When an In atom (with a share of the trapped electrons; neighbours O at 2.15, 2.31, 2.32, 2.51, 2.55 and 2.65 Å; nearest metal In at 2.95 Å; 2.65 Å from the defect) at interstitial H (charge -1; as a hydroxyl; nearest metals Ga at 2.4 Å, Ga at 2.5 Å, Zn at 2.5 Å, In at 2.7 Å and In at 2.7 Å) in a-In–Ga–Zn–O with cation ratio In:Ga:Zn = 3:2:1 is calculated with r²SCAN (remark: not checked against measurements; a learned potential made the glass; it may ionize in a larger cell; metals trap two of the electrons, and in HSE06 such forms are almost never as stable as charge +1; without the cell's charged background, about 0.2 eV higher per unit of positive charge; with the core hole its sign may differ), the initial-state In 1s binding-energy shift (relative to its element's mean in the defect-free film) is 0.44 eV and the initial-state In 1s binding-energy shift (relative to the same atom without the defect) is 0.36 eV. We ran r²SCAN on an In atom (bonded to 5 O; to 6 O without the defect; 2.39 Å from the defect) at an O vacancy with one H 3.4 Å away (charge -1; as H on metal; the missing O was bonded to 3 In and 1 Zn; the metals nearest to the vacant site are In at 1.7 Å, In at 2.0 Å, In at 2.4 Å, In at 2.5 Å and Zn at 3.7 Å) in amorphous In-Zn oxide (In:Zn = 5:1) (remark: not checked against measurements; a learned potential made the glass; the structure isn't a minimum in HSE06; it may ionize in a larger cell; metals trap two of the electrons, and in HSE06 such forms are almost never as stable as charge +1; without the cell's charged background, about 0.2 eV higher per unit of positive charge; with the core hole its sign may differ) and found that its initial-state In 1s binding-energy shift (relative to its element's mean in the defect-free film) is 0.09 eV and its initial-state In 1s binding-energy shift (relative to the same atom without the defect) is 0.34 eV. When an In atom (bonded to 6 O; 2.69 Å from the defect) at interstitial H (charge -1; as a hydroxyl; nearest metals In at 2.6 Å, In at 2.7 Å, In at 2.8 Å, In at 3.5 Å and In at 3.6 Å) in non-crystalline In$_2$O$_3$ is calculated with r²SCAN (remark: not checked against measurements; a learned potential made the glass; the structure isn't a minimum in HSE06; it may ionize in a larger cell; metals trap two of the electrons, and in HSE06 such forms are almost never as stable as charge +1; includes a lasting rearrangement of the glass; without the cell's charged background, about 0.2 eV higher per unit of positive charge; with the core hole its sign may differ), the initial-state In 1s binding-energy shift (relative to its element's mean in the defect-free film) is 0.04 eV and the initial-state In 1s binding-energy shift (relative to the same atom without the defect) is 0.29 eV. When an In atom (bonded to 5 O; to 6 O without the defect; 2.82 Å from the defect) at interstitial H (charge -1; as a hydroxyl; nearest metals In at 2.4 Å, In at 2.6 Å, In at 2.8 Å, In at 2.8 Å and In at 3.5 Å) in In-Ga-O in the amorphous phase (In:Ga at. ratio 3:1) is calculated with r²SCAN (remark: not checked against measurements; a learned potential made the glass; it may ionize in a larger cell; metals trap two of the electrons, and in HSE06 such forms are almost never as stable as charge +1; includes a lasting rearrangement of the glass; without the cell's charged background, about 0.2 eV higher per unit of positive charge; with the core hole its sign may differ), the initial-state In 1s binding-energy shift (relative to its element's mean in the defect-free film) is -0.13 eV and the initial-state In 1s binding-energy shift (relative to the same atom without the defect) is -0.12 eV. We ran r²SCAN on an In atom (bonded to 4 O; to 5 O without the defect; 2.34 Å from the defect) at an O vacancy (charge +2; the missing O was bonded to 3 In and 1 Ga; nearest metals Ga at 2.2 Å, In at 2.3 Å, In at 2.8 Å and Ga at 3.9 Å) in a-In–Ga–Zn–O with cation ratio In:Ga:Zn = 10:1:1 (remark: not checked against measurements; a learned potential made the glass; includes a lasting rearrangement of the glass; without the cell's charged background, about 0.2 eV higher per unit of positive charge; with the core hole its sign may differ) and found that its initial-state In 1s binding-energy shift (relative to its element's mean in the defect-free film) is 0.09 eV and its initial-state In 1s binding-energy shift (relative to the same atom without the defect) is 0.27 eV. When an In atom (bonded to 5 O; 3.51 Å from the defect) at an O vacancy (charge +2; the missing O was bonded to 2 In and 2 Zn; nearest metals In at 2.4 Å, In at 2.5 Å, Zn at 2.6 Å, Zn at 2.6 Å and Zn at 3.4 Å) in amorphous In-Zn oxide (In:Zn = 1:5) is calculated with r²SCAN (remark: not checked against measurements; a learned potential made the glass; without the cell's charged background, about 0.2 eV higher per unit of positive charge; with the core hole its sign may differ), the initial-state In 1s binding-energy shift (relative to its element's mean in the defect-free film) is 0.15 eV and the initial-state In 1s binding-energy shift (relative to the same atom without the defect) is -0.10 eV. We ran r²SCAN on an In atom (bonded to 6 O; 3.16 Å from the defect) at an O vacancy (charge +2; the missing O was bonded to 2 In and 1 Ga; nearest metals Ga at 2.1 Å, In at 2.3 Å, In at 3.2 Å, In at 3.2 Å and Zn at 4.0 Å) in reduced-density amorphous InGaZnO$_4$ (ρ = 4.75 g cm⁻³) (remark: not checked against measurements; a learned potential made the glass; includes a lasting rearrangement of the glass; without the cell's charged background, about 0.2 eV higher per unit of positive charge; with the core hole its sign may differ) and found that its initial-state In 1s binding-energy shift (relative to its element's mean in the defect-free film) is -0.03 eV and its initial-state In 1s binding-energy shift (relative to the same atom without the defect) is -0.13 eV. When an In atom (bonded to 5 O; 3.57 Å from the defect) at an O vacancy with one H 3.5 Å away (charge -1; as H on metal; the missing O was bonded to 2 In and 1 Ga; the metals nearest to the vacant site are In at 1.7 Å, In at 1.8 Å, In at 2.1 Å, In at 3.0 Å and In at 3.6 Å) in a-In–Ga–Zn–O with cation ratio In:Ga:Zn = 4:1:1 is calculated with r²SCAN (remark: not checked against measurements; a learned potential made the glass; it may ionize in a larger cell; metals trap two of the electrons, and in HSE06 such forms are almost never as stable as charge +1; without the cell's charged background, about 0.2 eV higher per unit of positive charge; with the core hole its sign may differ), the initial-state In 1s binding-energy shift (relative to its element's mean in the defect-free film) is 0.41 eV and the initial-state In 1s binding-energy shift (relative to the same atom without the defect) is -0.25 eV.